{"compound": "transition state of the gas-phase silylation MoCp(CO)2(NO) + SiH4 → Mo(SiH3)(CO)2(NO) + CpH", "system": "on the singlet potential energy surface", "method": "ωB97X-D3(BJ)", "r(H–C) for the bond being formed [Å]": 1.17, "H–C Mayer bond order (forming bond)": 0.78}
{"compound": "the gas-phase reaction TiCp2Cl2 + H2O → TiCpCl2(OH) + CpH", "method": "transition-state theory on ωB97M-V//PBE0-D3(BJ)", "remark": "not checked against measurements; the barrier from the reactants' complex may be much higher", "log10(k_obs/s⁻¹) under pseudo-first-order conditions, 100 Pa co-reactant, 200 °C": -8.5, "log10(k_obs/s⁻¹) under pseudo-first-order conditions, 100 Pa co-reactant, 300 °C": -6.5, "log10(k_obs/s⁻¹) under pseudo-first-order conditions, 100 Pa co-reactant, 400 °C": -5.1}
{"compound": "amorphous InGaZnO₄ quenched at 3 K/ps", "system": "In atom (bonded to 6 O; 2.64 Å from the defect) at interstitial H (charge -1; as a hydroxyl; nearest metals Ga at 2.4 Å, Ga at 2.4 Å, In at 2.6 Å, In at 2.7 Å and In at 2.9 Å)", "method": "DFT-r2SCAN", "remark": "such values missed their lab check, which had only other elements; a learned potential made the glass; metals trap two of the electrons, and in HSE06 such forms are almost never as stable as charge +1; the sign means little, as η is near 1", "¹¹⁵In quadrupolar coupling constant C_Q [MHz]": -272, "quadrupolar asymmetry parameter η_Q": 0.95}
{"compound": "gas-phase ion-pair formation e⁻ + TeCl(NEtMe) → Te(NEtMe)⁺ + Cl⁻ + e⁻", "method": "r2SCAN-D4//ωB97X-D3(BJ)", "remark": "not checked against measurements; a ground state's spin is unsure", "thermochemical onset at 0 K [eV]": 6.47}
{"compound": "amorphous SiO2 with 4.1 OH per nm²", "system": "reaction O-H* + HfCl4 → O-HfCl3* + HCl at a full inhibitor layer of trimethoxy(propyl)silane (bound by Si(nPr)(OMe)3 + H* → SiC5H13O2* + CH4O; 2.8 per nm²), less one molecule per cell,, 1.45 nm² cell", "method": "ωB97M-V//r2SCAN+rVV10", "remark": "not checked against measurements; one patch of a glass that a learned potential made; the slab has a lower form", "ΔE_r for forming the adsorbed products from the non-interacting reactants [eV]": -1.26}
{"compound": "Ag_Co substitution at the Σ11 (113)[11̄0] STGB in CaF2-type CoSi₂", "system": "solute coverage 1.07 atoms/nm²", "method": "RPBE", "remark": "not checked against measurements", "E_seg (best site, relative to the matching site in bulk CoSi₂, negative if bound) [eV]": -0.79}
{"compound": "CH₃CH + O → CH₃C + OH reaction with all species adsorbed on Mo(110)", "method": "optB88-vdW//rev-vdW-DF2", "remark": "not checked against measurements", "ΔE of reaction with adsorbates at infinite separation [eV]": 0.35}
{"compound": "HfCp2Cl2 adsorbed on amorphous Al2O3 with 7.2 OH per nm²", "system": "associative (non-dissociative) adsorption at 0.90 nm⁻²", "method": "r2SCAN+rVV10", "remark": "one small patch, and a learned potential made the glass; the surface is metastable, as it has a lower form", "E_def(surface) [eV]": 0.72, "E_def(adsorbate) [eV]": 1.31, "interaction energy between the deformed adsorbate and the deformed surface [eV]": -3.41, "nonlocal vdW term of the adsorption energy [eV]": -0.67}
{"compound": "CH₃CH₂OH + Cl → CH₃CH₂O + HCl reaction with all species adsorbed on Cu(111)", "method": "harmonic transition-state theory on rev-vdW-DF2", "remark": "this method missed its lab check on barriers; a lower minimum lies just before the saddle", "log10 of the forward rate constant in s⁻¹ at 200 °C, per site at unit coverages": 2.3, "log10 of the forward rate constant in s⁻¹ at 300 °C, per site at unit coverages": 4.1, "log10 of the forward rate constant in s⁻¹ at 400 °C, per site at unit coverages": 5.4}
{"compound": "reaction of Si(NH₂)₂F-NHSiH₃ (Si3N4 cluster model) with two HF in water to break the Si–N bond", "system": "1 M pre-complexed etchant, +3 explicit H2O, associative route", "method": "LC-ωPBE-D3(BJ)/SMD//B3LYP-D4", "remark": "this method missed its lab check", "Gibbs free energy of association of the separated reactants into the reactant complex at 25 °C [kJ/mol]": 1.0, "free energy of TS1 (Si–F formation with H transfer) relative to the isolated reactants at 25 °C [kJ/mol]": 13.1, "free-energy difference at 25 °C (first intermediate, an adduct, minus separated reactants) [kJ/mol]": -40.7, "relative Gibbs energy of TS2 (hydrogen transfer, 25 °C, separated reactants as zero) [kJ/mol]": -35.6, "ΔG(IM2) relative to isolated reactants (adduct, T = 25 °C) [kJ/mol]": -58.5, "Int3 adduct free energy vs. free reactants (25 °C) [kJ/mol]": -114.4}
{"compound": "the gas-phase reaction Ge(NMe2)2(OiPr)2 → Ge(NMe2)(OiPr)2 + NMe2", "method": "ωB97M(2)//PBE0-D3(BJ)", "remark": "not checked against measurements", "bond dissociation enthalpy (BDE) at 298 K [kJ/mol]": 323.6}
{"compound": "freestanding (011)-oriented Hf₀.₅Zr₀.₅O₂ thin film 8 cation layers thick, cut from the ferroelectric orthorhombic Pca2_1 phase", "system": "polar axis c, Hf and Zr in alternate planes, with 1 × (O replaced by N on the positive face and H⁺ added on the negative face) per 37 Å² cell", "method": "one-shot HSE06 on r2SCAN+rVV10 orbitals and geometries", "remark": "not checked against measurements; sensitive to the arrangement of H; the k-mesh can miss a band edge", "E_vac − E_CBM(bulk) at the positive polar face [eV]": 1.34, "depth of the bulk conduction band minimum below the vacuum level of the negative polar face [eV]": 1.08}